Crystal, Case, Method, Remark, Oxygen-17 quadrupolar coupling C_Q [MHz]
amorphous InGaZnO4 (cooled at 3 K/ps), "O atom (bonded to 2 Ga and 1 Zn at 1.86 to 2.04 Å), defect-free, quenched sample 5", r²SCAN with semicore states, such values missed their lab check; a learned potential made the glass, -4.56
amorphous Ga2O3, "O atom (bonded to 3 Ga; 2.53 Å from the defect) at an O vacancy holding one H (charge +1; as H on metal; the missing O was bonded to 3 Ga; nearest metals Ga at 1.8 Å, Ga at 1.9 Å, Ga at 2.4 Å, Ga at 3.3 Å and Ga at 3.6 Å)", HSE06 on r²SCAN geometries, such values missed their lab check; a learned potential made the glass, 6.68